Computed values

| formula | space group | method | elastic Debye temperature [K] |
|---|---|---|---|
| In$_5$PAsSb$_3$ | Imm2 | PBEsol | 213.7 |